Calculated properties

## KMnCl3 [P4/mbm, No. 127], (100) slab, 6.9 Å thick layer
BEEF-vdW results
remark: not the ground state
electron affinity (EA): 3.8 eV

## Sr2Sb2Te [I4/mmm], (101) surface, 16.6 Å film
r2SCAN+SOC results
electron affinity (EA): 2.6 eV

## Mg2Cd3S3Se2 [Imm2, No. 44], (100) slab, 8.3 Å thick layer
DFT (PBEsol) results
electron affinity (EA): 4.1 eV

## SrMg2P2O8 [P-3], (10-11) surface, 7.8 Å film
r2SCAN+rVV10 results
electron affinity (EA): 1.7 eV

## SrGe2As2 [R-3m, No. 166], 2D sheet, 1-layer
MGGAC results
electron affinity (EA): 3.8 eV

## NaLuSe2 [R-3m], (11-20) surface, 10.0 Å film
DFT (PBEsol) results
electron affinity (EA): 3.1 eV

## Na3SbCo2O6 [C2/m, No. 12], (010) slab, 9.1 Å thick layer
DFT (PBEsol) results
electron affinity (EA): 3.1 eV

## YHOSe [P21/m], (100) surface, 20.6 Å film
r2SCAN+D3(BJ)-ATM results
electron affinity (EA): 2.9 eV

## BeZnSe2, (010)-oriented film, t_film ≈ 8 Å, surface ∥ parent {110}_cubic
HSE12s results
electron affinity (EA): 2.8 eV

## NiMoO4 [Cmcm, No. 63], (110) slab, 4.7 Å thick layer
DFT (PBEsol) results
electron affinity (EA): 6.3 eV

## Mg2Cd3Te5 [C2], (100) surface, 20.4 Å film
r2SCAN meta-GGA results
electron affinity (EA): 4.1 eV

## CoAsS [Pca2_1, No. 29], (010) slab, 11.0 Å thick layer
mTASK results
electron affinity (EA): 4.4 eV

## SrAc2S2H4 [I4/mmm, No. 139], (100) slab, 4.2 Å thick layer
HSE06 hybrid DFT results
electron affinity (EA): 1.6 eV

## GeTe2 [C2/c, No. 15], (001) slab, 14.4 Å thick layer
AM05 results
electron affinity (EA): 4.7 eV

## NaLi2Sb [Fm-3m, No. 225], (110) slab, 7.2 Å thick layer
r2SCAN+rVV10 results
electron affinity (EA): 3.2 eV

## K2MgGeSe4, (100)-oriented film, ~12 Å thick, indexed on the ordered crystal's axes
HSEsol results
electron affinity (EA): 3.4 eV